Computed values

We ran PBEsol on amorphous Mo36Si24O40 (melt-quenched) (remark: its elements have begun to separate, so it may depend on the cell's size; a learned potential made the glass) and found that its mass density is 5.76 g/cc.
We ran r2SCAN on HSE06 geometries on the complex formed by a Hf-for-La substitution and a Hf-for-La substitution in hexagonal La2O3 in #164 (charge -1, spin 1/2, about C1 symmetry, nucleus: Hf with 5 O at 2.05 to 2.16 Å, part of the defect, 7.63 Å from the atom with the most spin) (remark: this charge is never the stable one; the cell is far too small for this state) and found that its ∫(ρ↑ − ρ↓) dV over the atom's Voronoi cell is 0.003 electrons.
We ran r2SCAN on Hf substituting for Ge at the Lomer dislocation in Ge in #227 (Burgers vector 1/2⟨110⟩, line along ⟨110⟩, glide plane (001), core structure: 5/7 ring, one defect per 16.1 Å of line) (remark: this method missed its lab check in Si; may be much too strong, as the cell's other dislocations add to the shear; the clean dislocation would itself be charged; the crystal between the cell's cores is strongly sheared) and found that its dislocation binding energy of the defect with charge 0, positive if attractive is 1.27 eV.
We ran PBE0-D3(BJ)/SMD//B3LYP-D4 on the reaction H3PO4 + GeF2(OH)(OSiH3) → P(O)(OH)2(OGeF2(OH)) + SiH3(OH) in aqueous solution (1 molar in pure water, molecules treated as undissociated, explicit solvent omitted) (remark: checked against only a few measurements) and found that its ΔG at 25 °C is 15.1 kJ/mol.